DFT results

Compound	System	Functional	Remark	Log10 of the forward rate constant in s⁻¹ (200 °C)	Log10 of the forward rate constant in s⁻¹ (300 °C)	Log10 of the forward rate constant in s⁻¹ (400 °C)	Log10 of the backward rate constant in s⁻¹ (300 °C, per site at unit coverages)
H2O* → OH* + H* on Mo(321) already carrying 1.2 × 10¹⁴ C6H6/cm²	surface cell area 1.67 nm²	harmonic transition-state theory on optB88-vdW//rev-vdW-DF2	the same calculation in rev-vdW-DF2 missed its lab check on clean surfaces' barriers	9.3	9.9	10.3	-5.0